1. Ti2CN (11-20) surface (R-3m), 4.5 Å film: DFT (PBEsol) work function 3.9 eV